Simulation summary

r2SCAN predicts that an O atom (bonded to 1 In, 1 Ga and 1 Zn; 3.01 Å from the defect) at an O vacancy holding two H (charge 0; as two H on metals; the missing O was bonded to 1 In, 1 Ga and 1 Zn; nearest metals Ga at 1.9 Å, Zn at 2.3 Å, In at 2.5 Å, Ga at 2.8 Å and Ga at 3.1 Å) in InGaZnO4 in the amorphous state (remark: not checked against measurements; a learned potential made the glass; includes a lasting rearrangement of the glass; with the core hole its sign may differ) has an initial-state O 1s binding-energy shift (relative to its element's mean in the defect-free film) of -0.31 eV and an initial-state O 1s binding-energy shift (relative to the same atom without the defect) of -0.03 eV.